DFT results

trigonal MoTaS2Se2 (space group P3m1, No. 156); PBEsol+DMFT; largest lasting moment of a d shell in the paramagnet: 0.000 μB; largest instantaneous moment of a d shell: 1.759 μB
cubic IrRuZrSc(110) surface (space group F-43m, No. 216), 4.5 Å thick layer; PBEsol+DMFT; largest lasting moment of a d shell in the paramagnet: 0.068 μB; largest instantaneous moment of a d shell: 1.479 μB; mass enhancement of the quasiparticles: 1.049
tetragonal RuCaO4 (space group I4_1, No. 80); PBEsol+DMFT; largest lasting moment of a d shell in the paramagnet: 1.270 μB; largest instantaneous moment of a d shell: 1.954 μB
HfCr3Zn2N2 (space group Cm); PBEsol+DMFT; largest lasting moment of a d shell in the paramagnet: 2.825 μB; largest instantaneous moment of a d shell: 3.252 μB
Ti3Ir2Zn3 (space group P-62m), (10-10) surface, 12.0 Å film; PBEsol+DMFT; largest lasting moment of a d shell in the paramagnet: 0.310 μB; largest instantaneous moment of a d shell: 1.657 μB; mass enhancement of the quasiparticles: 1.175
Hf3Mn2Pd (space group P4/mmm); PBEsol+DMFT; largest lasting moment of a d shell in the paramagnet: 0.276 μB; largest instantaneous moment of a d shell: 1.801 μB; mass enhancement of the quasiparticles: 1.273
monoclinic Co2RhFeN (space group P2/m, No. 10), O_N center, 1 of 6 replaced; PBEsol+DMFT; largest lasting moment of a d shell in the paramagnet: 2.583 μB; largest instantaneous moment of a d shell: 2.828 μB
tetragonal Ru2GeSn (space group P4/mmm, No. 123); PBEsol+DMFT; largest lasting moment of a d shell in the paramagnet: 0.000 μB; largest instantaneous moment of a d shell: 1.441 μB
orthorhombic RuTiSr4O8 (space group Cmmm, No. 65); PBEsol+DMFT; largest lasting moment of a d shell in the paramagnet: 1.653 μB; largest instantaneous moment of a d shell: 2.023 μB
tetragonal Co4Ir5(100) surface (space group I4/mmm, No. 139), 7.8 Å thick layer; PBEsol+DMFT (remark: not the ground state); largest lasting moment of a d shell in the paramagnet: 1.292 μB; largest instantaneous moment of a d shell: 1.783 μB; mass enhancement of the quasiparticles: 2.341
rhombohedral CrLaAs2(11-20) surface (space group R-3m, No. 166), 8.0 Å thick layer; PBEsol+DMFT; largest lasting moment of a d shell in the paramagnet: 3.859 μB; largest instantaneous moment of a d shell: 4.019 μB
orthorhombic Cu2Co5 (space group Immm, No. 71); PBEsol+DMFT; largest lasting moment of a d shell in the paramagnet: 1.000 μB; largest instantaneous moment of a d shell: 1.663 μB; mass enhancement of the quasiparticles: 2.705
2H β-gallium selenide, Ti_Ga center, 1 of 16 replaced; PBEsol+DMFT; largest lasting moment of a d shell in the paramagnet: 0.894 μB; largest instantaneous moment of a d shell: 1.598 μB
tetragonal PdRhFe2 (space group P4/mmm, No. 123); PBEsol+DMFT; largest lasting moment of a d shell in the paramagnet: 2.711 μB; largest instantaneous moment of a d shell: 2.898 μB
rhombohedral W2Ti2C3 (space group R3m, No. 160); PBEsol+DMFT; largest lasting moment of a d shell in the paramagnet: 0.078 μB; largest instantaneous moment of a d shell: 1.537 μB
orthorhombic triiron aluminide (space group Immm, No. 71); PBEsol+DMFT; largest lasting moment of a d shell in the paramagnet: 2.200 μB; largest instantaneous moment of a d shell: 2.531 μB
W3Ni2N (space group P4132), C substituting for N, 1 in 4; PBEsol+DMFT; largest lasting moment of a d shell in the paramagnet: 0.088 μB; largest instantaneous moment of a d shell: 1.063 μB
CrVMoO7 (space group P-1), Mn substituting for Cr, 1 in 4; PBEsol+DMFT; largest lasting moment of a d shell in the paramagnet: 3.824 μB; largest instantaneous moment of a d shell: 3.912 μB
clinopyroxene cobalt metagermanate(001) surface, 9.9 Å thick layer; PBEsol+DMFT; largest lasting moment of a d shell in the paramagnet: 2.903 μB; largest instantaneous moment of a d shell: 2.923 μB
W2TiSiC4 (space group P3m1), N substituting for C (next to 4 W), 1 in 16; PBEsol+DMFT; largest lasting moment of a d shell in the paramagnet: 0.070 μB; largest instantaneous moment of a d shell: 1.482 μB
BaCrS3 (space group P63/mmc), V substituting for Cr, 1 in 6; PBEsol+DMFT; largest lasting moment of a d shell in the paramagnet: 2.201 μB; largest instantaneous moment of a d shell: 2.673 μB
rhombohedral PtBi2NiO6 (space group R3, No. 146), neutral V_O center (2-fold site), 30-atom host supercell; PBEsol+DMFT; largest lasting moment of a d shell in the paramagnet: 1.856 μB; largest instantaneous moment of a d shell: 1.902 μB
ilmenite nickel titanate (space group R-3, No. 148), Mg_Ti center, 1 of 8 replaced; PBEsol+DMFT; largest lasting moment of a d shell in the paramagnet: 1.840 μB; largest instantaneous moment of a d shell: 1.888 μB
tetragonal MnPdSrGe2(100) surface (space group I-4m2, No. 119), 4.3 Å thick layer; PBEsol+DMFT; largest lasting moment of a d shell in the paramagnet: 3.614 μB; largest instantaneous moment of a d shell: 3.732 μB
monoclinic CoCaBaN2 (space group C2/m, No. 12); PBEsol+DMFT; largest lasting moment of a d shell in the paramagnet: 1.002 μB; largest instantaneous moment of a d shell: 1.660 μB
monoclinic VNb2O6 (space group C2/m, No. 12); PBEsol+DMFT; largest lasting moment of a d shell in the paramagnet: 2.951 μB; largest instantaneous moment of a d shell: 3.020 μB
tetragonal Pt8Ti(100) surface (space group I4/mmm, No. 139), 4.1 Å thick layer; PBEsol+DMFT; largest lasting moment of a d shell in the paramagnet: 0.088 μB; largest instantaneous moment of a d shell: 1.528 μB; mass enhancement of the quasiparticles: 1.009
Mn2Pd3 (space group I4/mmm), Pt substituting for Pd (next to 5 Mn and 9 Pd), 16.7% Pt; PBEsol+DMFT (remark: not the ground state); largest lasting moment of a d shell in the paramagnet: 4.051 μB; largest instantaneous moment of a d shell: 4.130 μB
tetragonal CuAuPtTi (space group I-4m2, No. 119); PBEsol+DMFT; largest lasting moment of a d shell in the paramagnet: 0.251 μB; largest instantaneous moment of a d shell: 1.618 μB; mass enhancement of the quasiparticles: 1.187
monoclinic Cr2Ag2SiS6 (space group C2/m, No. 12), I_S center (3-fold site), 1 of 18 replaced; PBEsol+DMFT (remark: not the ground state); largest lasting moment of a d shell in the paramagnet: 3.484 μB; largest instantaneous moment of a d shell: 3.659 μB
Pd2PtCo3, (100)-oriented film, film thickness ~11 Å, plane indexed on the ordered lattice; PBEsol+DMFT; largest lasting moment of a d shell in the paramagnet: 1.822 μB; largest instantaneous moment of a d shell: 1.969 μB
tetragonal Au4MnHf(110) surface (space group P4/mmm, No. 123), 9.8 Å thick layer; PBEsol+DMFT; largest lasting moment of a d shell in the paramagnet: 3.927 μB; largest instantaneous moment of a d shell: 4.006 μB